Relaxed structures from a DFT study of an O vacancy near the interface of amorphous Al2O3 on ZnO(11-20)

They can include metastable forms and reference structures, such as a clean host or a free molecule. Learned potentials proposed many of the starting structures, and made any amorphous part.

A periodic cell (Al50O138Zn64, charge +2), relaxed in HSE06:
252
Lattice="11.2082 0 0 0 10.4233 0 0 0 24.4161" pbc="T T T"
Zn 7.535 2.705 0.245
O 3.933 7.169 0.507
O 9.68 1.754 0.555
Zn 3.831 5.166 0.609
O 7.56 10.053 0.583
Zn 9.555 10.218 0.572
O 1.861 4.63 0.732
O 7.568 4.617 0.68
O 3.782 2.087 0.833
Zn 1.864 2.632 0.775
O 9.474 7.296 0.82
Zn 1.981 7.918 0.76
Zn 7.632 7.944 0.825
O 1.997 9.82 0.784
Zn 3.739 0.077 0.927
Zn 9.32 5.266 0.929
O 6.726 2.095 2.187
Zn 10.352 2.533 2.238
Zn 6.652 5.206 2.241
Zn 6.728 0.14 2.295
O 4.738 4.659 2.276
Zn 4.832 7.813 2.257
O 4.876 9.806 2.328
O 10.386 9.785 2.321
Zn 1.04 10.41 2.334
O 1.044 1.979 2.372
Zn 4.881 2.69 2.383
O 10.411 4.535 2.362
O 1.124 7.192 2.424
O 6.689 7.208 2.357
Zn 10.478 7.83 2.422
Zn 1.042 5.238 2.454
Zn 7.623 2.637 3.845
O 3.915 1.98 3.946
O 9.484 1.975 3.916
O 7.595 4.611 3.921
Zn 3.888 5.238 3.949
O 3.922 7.217 3.918
O 7.619 9.803 3.892
Zn 9.487 10.418 3.94
Zn 2.035 2.582 3.965
O 2.034 4.565 3.994
Zn 9.471 5.183 3.989
O 9.499 7.166 4.005
Zn 2.053 7.845 4.013
Zn 7.628 7.814 3.969
O 2.037 9.817 3.971
Zn 3.913 10.414 3.954
O 6.724 1.978 5.512
Zn 10.444 2.581 5.518
Zn 6.719 10.418 5.525
O 1.107 1.966 5.599
Zn 4.854 2.603 5.556
O 4.833 4.587 5.565
O 10.446 4.562 5.593
Zn 1.107 5.19 5.61
Zn 6.707 5.205 5.552
O 1.119 7.172 5.631
O 6.718 7.185 5.613
Zn 4.851 7.806 5.559
Zn 10.451 7.792 5.603
O 4.852 9.784 5.565
O 10.441 9.774 5.559
Zn 1.099 10.409 5.58
Zn 7.672 2.579 7.116
O 7.661 9.771 7.149
O 9.54 1.946 7.173
O 3.933 1.963 7.188
Zn 2.062 2.578 7.197
O 2.059 4.558 7.228
O 7.659 4.561 7.176
Zn 3.925 5.193 7.194
Zn 9.53 5.175 7.214
O 3.938 7.174 7.217
Zn 2.062 7.793 7.232
Zn 7.668 7.794 7.213
O 2.047 9.772 7.201
Zn 3.915 10.403 7.165
Zn 9.53 10.386 7.181
O 9.536 7.156 7.254
Zn 10.499 2.572 8.749
Zn 6.728 10.389 8.747
O 6.764 1.948 8.775
Zn 4.899 2.587 8.769
O 4.875 4.569 8.831
Zn 1.149 5.16 8.847
Zn 6.743 5.193 8.779
Zn 10.49 7.75 8.847
Zn 4.896 7.795 8.812
O 10.466 9.73 8.818
O 4.862 9.77 8.785
Zn 1.117 10.39 8.806
O 1.158 1.953 8.867
O 10.479 4.551 8.856
O 1.157 7.144 8.9
O 6.77 7.17 8.898
Zn 7.716 2.595 10.334
O 9.571 1.91 10.389
O 4.021 1.963 10.421
Zn 2.157 2.564 10.445
O 7.673 4.57 10.406
Zn 2.166 7.774 10.445
O 2.053 9.737 10.41
O 7.672 9.729 10.36
Zn 3.912 10.398 10.37
Zn 9.53 10.353 10.408
O 2.107 4.557 10.478
Zn 9.564 5.097 10.496
Zn 3.982 5.179 10.452
O 4.037 7.159 10.496
Zn 7.718 7.766 10.491
O 9.583 7.1 10.552
Zn 10.673 2.345 11.905
O 6.812 1.978 12.043
Zn 10.567 7.822 12.037
O 4.899 9.764 11.97
Zn 6.742 10.374 11.959
O 1.331 1.844 12.145
Zn 4.87 2.548 12.096
O 10.563 4.348 12.087
Zn 1.196 5.113 12.132
Zn 6.864 5.125 12.108
O 10.466 9.795 12.109
Zn 1.226 10.299 12.118
O 4.932 4.579 12.165
O 1.222 7.159 12.216
Zn 4.935 7.766 12.152
O 6.896 7.112 12.383
O 7.903 9.498 13.25
O 8.174 4.227 13.251
O 2.613 9.435 13.254
O 3.712 1.643 13.403
O 9.319 1.599 13.406
O 2.416 4.237 13.449
Al 7.769 2.522 13.453
O 3.723 6.823 13.453
Al 4.109 10.347 13.547
Al 3.986 5.069 13.641
Al 2.233 7.777 13.578
Al 9.503 10.151 13.694
Al 2.155 2.438 13.765
Al 9.923 4.387 13.785
Al 7.831 7.81 13.753
O 9.65 7.658 13.859
O 0.47 2.893 14.334
O 0.065 5.464 14.368
O 5.439 9.971 14.547
O 11.022 0.144 14.575
O 6.773 1.978 14.785
Al 10.39 1.838 14.931
O 4.908 4.267 14.908
Al 10.879 7.036 14.994
O 1.1 8.084 14.975
Al 6.81 0.214 15.336
O 9.478 3.494 15.255
Al 1.285 4.368 15.299
O 7.473 7.241 15.389
O 8.609 10.352 15.477
O 2.344 0.348 15.711
O 2.47 2.971 15.725
Al 0.938 9.798 15.704
O 2.711 5.539 15.752
Al 6.093 3.148 15.94
Al 3.735 4.131 16.293
O 4.907 7.668 16.307
O 6.87 4.758 16.377
Al 6.143 6.386 16.507
O 10.197 6.704 16.563
O 10.277 1.669 16.693
Al 3.12 1.462 16.844
Al 8.597 7.353 16.782
O 4.596 2.656 16.906
Al 10.096 3.412 16.918
O 0.364 4.399 16.867
Al 3.419 6.746 17.002
O 6.361 10.373 17.028
Al 9.446 0.052 17.099
O 11.092 9.617 17.179
O 7.209 2.526 17.314
O 4.603 5.396 17.46
Al 5.013 9.115 17.583
O 1.724 6.866 17.733
O 8.732 8.808 17.741
O 3.912 0.048 17.818
Al 7.462 4.167 17.911
O 7.267 6.802 17.906
Al 0.209 5.926 17.987
O 9.192 4.342 18.139
Al 6.99 1.085 18.272
O 2.149 1.606 18.424
O 3.908 7.876 18.43
O 8.674 0.69 18.627
O 2.807 4.166 18.81
Al 11.11 8.992 18.856
Al 4.528 4.489 19.038
Al 7.558 8.252 18.966
Al 1.349 3.061 19.114
O 10.638 7.27 19.098
Al 2.827 0.146 19.19
O 6.277 4.106 19.218
Al 2.388 7.675 19.171
O 6.104 9.204 19.165
O 10.869 2.407 19.328
O 1.635 9.247 19.296
O 0.395 4.75 19.383
Al 9.979 3.954 19.77
O 6.281 1.46 19.948
Al 9.698 1.254 20.066
O 10.402 9.939 20.172
O 8.641 2.771 20.265
O 2.174 6.642 20.483
O 8.13 7.751 20.519
Al 5.677 10.285 20.518
Al 6.976 3.099 20.565
Al 2.346 4.825 20.685
Al 9.771 6.959 20.662
O 3.885 10.322 20.657
O 4.204 4.748 20.761
O 1.799 3.059 20.858
O 9.463 5.23 20.899
O 11.031 7.631 21.743
O 6.866 4.381 21.794
O 6.631 9.646 21.849
O 10.147 1.187 21.929
Al 10.881 9.939 21.944
O 1.376 0.18 22.015
Al 5.283 5.082 22.109
O 5.45 6.841 22.146
Al 1.593 7.099 22.145
Al 7.087 7.782 22.146
Al 1.654 1.981 22.196
O 1.833 5.281 22.359
Al 3.116 10.116 22.353
Al 8.654 4.943 22.519
O 2.924 8.277 22.519
O 3.298 1.578 22.715
O 8.486 6.791 22.763
O 8.773 3.283 23.057
Al 10.119 2.274 23.342
Al 4.566 7.926 23.407
O 10.165 9.231 23.414
O 0.671 2.781 23.467
O 4.617 4.164 23.484
Al 10.225 7.374 23.543
O 6.122 1.57 23.612
O 10.296 5.311 23.576
O 4.51 9.809 23.56
Al 6.354 10.16 23.615
Al 4.554 2.39 23.666
Al 0.837 5.082 23.759
O 6.379 8.243 23.814
O 0.862 6.989 23.896

A periodic cell (Al50O138Zn64, charge +2), relaxed in HSE06:
252
Lattice="11.2082 0 0 0 10.4233 0 0 0 24.4161" pbc="T T T"
Zn 7.531 2.711 0.246
O 3.933 7.173 0.501
O 9.678 1.759 0.556
Zn 3.828 5.169 0.605
O 7.557 10.057 0.575
Zn 9.553 10.222 0.569
O 1.858 4.632 0.737
O 7.562 4.624 0.68
O 3.781 2.092 0.83
Zn 1.863 2.636 0.779
O 9.468 7.3 0.813
Zn 1.979 7.921 0.762
Zn 7.627 7.95 0.823
O 1.994 9.825 0.78
Zn 3.737 0.081 0.923
Zn 9.315 5.271 0.926
O 6.724 2.102 2.186
Zn 10.348 2.539 2.241
Zn 6.648 5.214 2.244
Zn 6.726 0.147 2.288
O 4.733 4.665 2.274
Zn 4.827 7.82 2.253
O 4.873 9.813 2.323
O 10.382 9.789 2.319
Zn 1.035 10.413 2.332
O 1.04 1.983 2.375
Zn 4.878 2.697 2.384
O 10.403 4.542 2.364
O 1.116 7.198 2.422
O 6.684 7.216 2.356
Zn 10.467 7.833 2.424
Zn 1.035 5.244 2.457
Zn 7.62 2.647 3.847
Zn 3.906 0 3.946
Zn 9.484 0.002 3.94
O 3.91 1.988 3.946
O 9.481 1.984 3.92
O 7.587 4.62 3.927
Zn 3.879 5.244 3.946
O 3.91 7.224 3.907
O 7.616 9.81 3.883
Zn 2.028 2.589 3.97
O 2.024 4.572 3.999
Zn 9.465 5.191 3.994
O 9.491 7.175 4.009
Zn 7.62 7.822 3.973
Zn 2.041 7.851 4.016
O 2.03 9.824 3.97
Zn 6.715 0.008 5.512
O 6.721 1.992 5.516
Zn 10.439 2.589 5.528
Zn 4.84 7.816 5.544
O 1.104 1.974 5.606
Zn 4.849 2.613 5.557
O 4.824 4.596 5.562
O 10.432 4.572 5.604
Zn 1.095 5.197 5.617
Zn 6.699 5.215 5.561
O 1.102 7.179 5.629
O 6.708 7.196 5.619
Zn 10.434 7.8 5.617
O 4.849 9.795 5.553
O 10.436 9.782 5.559
Zn 1.094 10.415 5.582
Zn 7.672 2.598 7.12
O 7.662 9.784 7.125
O 3.931 1.973 7.192
O 9.539 1.96 7.185
Zn 2.057 2.585 7.209
O 2.045 4.566 7.238
O 7.644 4.58 7.192
Zn 3.911 5.201 7.189
Zn 9.519 5.188 7.229
O 3.915 7.182 7.19
Zn 2.036 7.797 7.237
Zn 7.65 7.808 7.227
O 2.045 9.778 7.201
Zn 3.909 10.413 7.15
Zn 9.531 10.397 7.187
O 9.515 7.168 7.271
Zn 6.738 10.416 8.717
O 6.772 1.976 8.789
Zn 4.903 2.599 8.771
Zn 10.498 2.581 8.769
O 4.87 4.577 8.82
Zn 6.734 5.22 8.801
Zn 4.88 7.81 8.77
O 10.473 9.74 8.813
O 4.873 9.786 8.764
Zn 1.119 10.395 8.81
O 1.16 1.959 8.881
O 10.454 4.562 8.875
Zn 1.127 5.162 8.858
O 1.104 7.145 8.889
O 6.752 7.197 8.924
Zn 10.441 7.762 8.884
Zn 3.915 0.004 10.335
Zn 7.742 2.656 10.332
O 7.722 9.743 10.288
O 9.587 1.94 10.414
O 4.018 1.983 10.431
O 7.65 4.632 10.449
Zn 3.952 5.149 10.435
O 3.936 7.134 10.39
Zn 2.077 7.775 10.442
O 2.076 9.74 10.407
Zn 9.579 10.375 10.431
Zn 2.14 2.561 10.475
O 2.076 4.552 10.494
Zn 9.559 5.106 10.531
Zn 7.698 7.796 10.538
O 9.555 7.111 10.619
Zn 6.837 0.032 11.843
O 4.971 9.796 11.907
O 6.827 2.012 12.024
Zn 10.686 2.309 11.977
Zn 4.777 7.76 11.986
Zn 4.881 2.546 12.103
O 10.553 4.343 12.115
O 4.922 4.573 12.149
Zn 10.534 7.809 12.126
O 10.534 9.803 12.077
Zn 1.265 10.278 12.133
O 1.385 1.819 12.192
Zn 1.187 5.104 12.165
Zn 6.843 5.216 12.165
O 1.234 7.159 12.248
O 6.645 7.227 12.419
O 2.719 9.396 13.242
O 7.944 9.536 13.159
O 8.134 4.251 13.266
O 9.338 1.605 13.404
Al 7.8 2.518 13.438
O 3.738 6.8 13.439
O 3.814 1.575 13.48
O 2.427 4.198 13.463
Al 4.229 10.274 13.492
Al 3.986 5.05 13.623
Al 2.267 7.761 13.605
Al 2.201 2.38 13.827
Al 9.881 4.432 13.796
Al 9.602 9.867 13.758
Al 6.958 8.264 13.864
O 9.918 8.033 14.023
O 0.499 2.874 14.363
O 0.042 5.507 14.373
O 5.711 9.637 14.392
O 11.078 0.138 14.584
O 6.729 1.945 14.741
Al 10.39 1.808 14.892
O 4.9 4.253 14.901
Al 10.97 7.106 15.052
O 1.265 8.076 15.079
O 9.469 3.498 15.239
Al 6.882 0.242 15.337
Al 1.273 4.357 15.281
O 7.356 7.342 15.336
O 8.626 10.318 15.483
O 2.402 0.365 15.705
O 2.483 2.965 15.746
O 2.699 5.533 15.75
Al 0.993 9.809 15.722
Al 6.084 3.155 15.912
Al 3.731 4.139 16.295
O 4.858 7.688 16.296
O 6.861 4.773 16.354
Al 6.109 6.397 16.51
O 10.172 6.713 16.562
O 10.268 1.665 16.669
Al 8.57 7.42 16.662
Al 3.127 1.481 16.87
O 4.607 2.672 16.922
Al 10.101 3.408 16.888
O 0.36 4.404 16.853
Al 3.378 6.752 16.99
O 6.295 10.402 16.967
Al 9.473 0.057 17.099
O 11.124 9.628 17.19
O 7.21 2.519 17.267
O 4.599 5.415 17.448
Al 4.987 9.104 17.607
O 1.703 6.864 17.744
O 8.739 8.825 17.704
O 3.903 0.048 17.841
O 7.269 6.836 17.847
Al 7.468 4.162 17.874
Al 0.174 5.928 17.978
O 9.191 4.324 18.121
Al 6.973 1.084 18.244
O 2.145 1.611 18.437
O 3.9 7.863 18.442
O 8.658 0.693 18.612
O 2.81 4.17 18.803
Al 7.58 8.253 18.93
Al 11.113 8.988 18.862
Al 4.533 4.491 19.022
Al 1.341 3.073 19.113
O 10.631 7.273 19.105
O 6.126 9.23 19.129
Al 2.815 0.149 19.21
O 6.286 4.111 19.186
Al 2.377 7.665 19.181
O 10.868 2.397 19.33
O 1.634 9.241 19.316
O 0.38 4.745 19.365
Al 9.972 3.947 19.756
O 6.271 1.469 19.92
Al 9.688 1.253 20.061
O 10.392 9.94 20.168
O 8.635 2.766 20.259
Al 6.972 3.108 20.543
O 2.175 6.631 20.491
O 8.12 7.749 20.495
Al 5.681 10.293 20.502
Al 2.364 4.821 20.696
Al 9.761 6.958 20.666
O 3.891 10.322 20.66
O 4.218 4.741 20.75
O 1.8 3.067 20.858
O 9.46 5.224 20.888
O 11.03 7.628 21.742
O 6.868 4.383 21.778
O 6.63 9.652 21.834
O 10.142 1.19 21.928
Al 10.879 9.945 21.94
O 1.376 0.186 22.006
Al 5.288 5.083 22.105
O 5.449 6.842 22.137
Al 1.593 7.097 22.15
Al 7.085 7.784 22.129
Al 1.652 1.986 22.195
O 1.848 5.278 22.37
Al 3.117 10.118 22.353
Al 8.658 4.942 22.508
O 2.922 8.28 22.516
O 3.295 1.582 22.713
O 8.493 6.796 22.737
O 8.769 3.287 23.058
Al 10.115 2.277 23.341
Al 4.567 7.928 23.401
O 10.167 9.235 23.411
O 0.668 2.786 23.466
O 4.618 4.168 23.48
Al 10.226 7.377 23.538
O 6.121 1.573 23.606
O 10.295 5.314 23.571
O 4.511 9.81 23.558
Al 6.355 10.164 23.605
Al 4.554 2.394 23.663
Al 0.837 5.081 23.761
O 6.385 8.245 23.799
O 0.862 6.99 23.897

A periodic cell (Al50O138Zn64), relaxed in HSE06:
252
Lattice="11.2082 0 0 0 10.4233 0 0 0 24.4161" pbc="T T T"
Zn 7.534 2.711 0.245
O 3.949 7.172 0.496
O 9.67 1.751 0.573
Zn 3.841 5.167 0.599
O 7.555 10.05 0.574
Zn 9.55 10.215 0.577
O 1.867 4.64 0.734
O 7.558 4.614 0.707
O 3.783 2.094 0.824
Zn 1.861 2.634 0.772
O 9.473 7.297 0.814
Zn 1.998 7.927 0.762
Zn 7.629 7.934 0.797
O 2.004 9.825 0.811
Zn 3.749 0.083 0.91
Zn 9.315 5.26 0.91
O 6.72 2.092 2.195
Zn 6.727 0.137 2.289
Zn 10.348 2.535 2.25
O 4.73 4.661 2.277
Zn 6.643 5.212 2.256
O 6.687 7.216 2.342
Zn 4.831 7.821 2.251
O 4.87 9.812 2.327
O 10.383 9.788 2.331
Zn 1.036 10.417 2.349
O 1.043 1.986 2.377
Zn 4.877 2.691 2.383
O 10.406 4.538 2.356
O 1.125 7.195 2.42
Zn 10.477 7.831 2.413
Zn 1.036 5.241 2.455
O 3.908 1.982 3.943
O 9.479 1.976 3.925
Zn 7.615 2.632 3.857
O 7.588 4.608 3.922
O 3.916 7.22 3.903
O 7.612 9.806 3.893
Zn 2.027 2.585 3.979
O 2.023 4.569 3.995
Zn 3.876 5.24 3.951
Zn 9.464 5.181 3.99
O 9.494 7.165 3.986
Zn 2.047 7.847 4.018
Zn 7.624 7.817 3.962
O 2.028 9.82 3.982
Zn 3.906 10.417 3.957
Zn 9.481 10.419 3.957
O 6.716 1.97 5.514
Zn 10.431 2.573 5.548
Zn 6.714 10.409 5.543
O 1.098 1.963 5.601
Zn 4.846 2.596 5.565
O 4.819 4.581 5.556
O 10.432 4.555 5.587
Zn 1.09 5.187 5.622
Zn 6.694 5.201 5.556
O 1.109 7.17 5.619
O 6.708 7.182 5.59
Zn 4.842 7.804 5.558
Zn 10.44 7.789 5.596
O 4.842 9.783 5.562
O 10.426 9.774 5.574
Zn 1.087 10.405 5.601
Zn 7.659 2.559 7.143
O 9.527 1.928 7.186
O 3.922 1.951 7.18
Zn 2.048 2.567 7.219
O 2.038 4.548 7.225
O 7.642 4.542 7.155
Zn 3.903 5.18 7.197
Zn 9.517 5.156 7.23
O 9.521 7.139 7.212
O 3.921 7.161 7.187
Zn 2.048 7.78 7.243
Zn 7.652 7.774 7.217
O 2.037 9.761 7.204
O 7.646 9.754 7.155
Zn 3.908 10.391 7.182
Zn 9.516 10.367 7.229
O 6.749 1.912 8.779
Zn 10.475 2.509 8.809
Zn 4.885 2.559 8.788
O 4.841 4.544 8.818
O 10.457 4.491 8.838
Zn 6.715 5.159 8.771
Zn 10.48 7.747 8.824
Zn 4.855 7.772 8.817
O 4.851 9.749 8.785
O 10.453 9.727 8.849
Zn 6.731 10.35 8.796
Zn 1.106 10.37 8.832
O 1.152 1.932 8.862
Zn 1.113 5.133 8.865
O 1.143 7.118 8.874
O 6.726 7.139 8.858
O 7.657 4.479 10.341
O 9.585 1.822 10.438
O 3.99 1.934 10.412
Zn 7.727 2.499 10.37
Zn 3.915 5.152 10.444
O 9.555 7.054 10.401
O 2.036 9.714 10.415
O 7.684 9.69 10.376
Zn 3.893 10.366 10.392
Zn 2.116 2.529 10.484
O 2.046 4.526 10.489
Zn 9.532 5.074 10.483
O 3.955 7.133 10.454
Zn 2.066 7.746 10.492
Zn 7.703 7.719 10.471
Zn 9.573 10.235 10.562
Zn 10.619 2.365 12.011
Zn 6.796 5.092 12.01
O 4.92 9.742 11.956
O 1.29 1.785 12.143
O 6.806 1.879 12.06
Zn 4.887 2.503 12.084
O 10.514 4.359 12.095
O 4.888 4.529 12.107
Zn 4.901 7.743 12.095
Zn 1.152 10.216 12.149
Zn 6.804 10.256 12.066
Zn 1.155 5.109 12.191
O 6.78 7.067 12.248
Zn 10.294 7.481 12.209
O 10.483 9.565 12.221
O 1.185 7.148 12.251
O 8.037 4.195 13.165
O 8.013 9.303 13.235
O 2.64 9.417 13.216
O 3.711 1.618 13.376
O 9.307 1.554 13.419
Al 7.775 2.49 13.449
O 2.434 4.189 13.407
O 3.74 6.791 13.413
Al 4.124 10.332 13.527
Al 3.983 5.035 13.611
Al 7.977 7.559 13.551
Al 2.269 7.763 13.57
Al 2.158 2.402 13.732
Al 9.702 4.788 13.686
Al 9.57 9.939 13.893
O 0.556 2.866 14.37
O 0.137 5.543 14.371
O 5.473 10.012 14.521
O 11.078 0.236 14.614
O 6.792 2.011 14.818
O 9.867 8.272 14.803
Al 10.386 1.925 14.86
O 4.901 4.219 14.86
O 9.505 3.673 15.103
O 1.341 8.122 15.088
Al 11.138 7.077 15.176
Al 1.275 4.334 15.302
O 7.543 7.258 15.287
Al 6.79 0.269 15.37
O 8.56 10.404 15.514
O 2.412 0.373 15.726
O 2.728 5.552 15.695
Al 0.985 9.859 15.714
O 2.502 2.99 15.789
Al 6.139 3.208 15.958
Al 3.768 4.152 16.261
O 6.849 4.836 16.257
O 4.989 7.693 16.321
Al 8.942 7.755 16.293
Al 6.314 6.511 16.396
O 10.156 1.802 16.625
O 10.302 6.661 16.661
Al 9.981 3.554 16.803
Al 3.155 1.511 16.856
O 4.641 2.688 16.937
O 0.355 4.373 16.874
Al 3.444 6.743 16.971
O 6.35 0.068 17.064
Al 9.448 0.17 17.085
O 11.086 9.715 17.204
O 7.267 2.737 17.356
O 4.526 5.366 17.473
Al 5.031 9.133 17.594
O 1.729 6.813 17.723
O 8.693 8.794 17.666
O 3.943 0.075 17.837
Al 7.422 4.556 17.907
Al 0.187 5.908 17.99
O 7.228 6.586 17.961
O 9.188 4.422 18.146
Al 7.031 1.25 18.225
O 2.153 1.605 18.441
O 3.864 7.912 18.377
O 8.68 0.729 18.621
O 2.77 4.155 18.883
Al 7.578 8.086 18.857
Al 11.107 9.033 18.861
Al 4.497 4.483 19.03
Al 1.325 3.05 19.119
O 10.689 7.314 19.129
Al 2.359 7.661 19.134
O 6.134 9.094 19.127
Al 2.84 0.14 19.179
O 6.257 4.175 19.226
O 1.635 9.252 19.296
O 10.866 2.394 19.366
O 0.384 4.752 19.406
Al 9.966 3.952 19.74
O 6.291 1.472 19.909
Al 9.687 1.266 20.08
O 10.393 9.955 20.192
O 8.644 2.778 20.302
Al 5.725 10.253 20.426
Al 6.971 3.132 20.502
O 2.189 6.652 20.478
O 8.143 7.725 20.479
Al 9.792 6.964 20.64
O 3.922 10.306 20.638
Al 2.328 4.814 20.668
O 4.192 4.733 20.775
O 1.765 3.051 20.885
O 9.469 5.235 20.892
O 6.877 4.372 21.794
O 11.032 7.63 21.76
O 6.64 9.649 21.815
O 1.389 0.163 22.02
O 10.143 1.183 21.963
Al 10.883 9.942 21.951
Al 5.288 5.076 22.091
O 5.46 6.835 22.132
Al 1.607 7.108 22.127
Al 7.098 7.782 22.094
Al 1.653 1.963 22.203
Al 3.147 10.114 22.318
O 1.833 5.291 22.357
Al 8.651 4.945 22.485
O 2.942 8.278 22.515
O 3.309 1.571 22.705
O 8.48 6.791 22.759
O 8.798 3.314 23.101
Al 10.126 2.274 23.362
Al 4.582 7.924 23.388
O 10.169 9.231 23.425
O 0.682 2.74 23.498
O 4.632 4.166 23.486
Al 10.228 7.372 23.533
O 6.129 1.57 23.619
O 10.313 5.336 23.579
O 4.521 9.81 23.555
Al 6.363 10.16 23.584
Al 4.561 2.391 23.654
Al 0.853 5.128 23.767
O 6.393 8.248 23.78
O 0.882 7.012 23.899
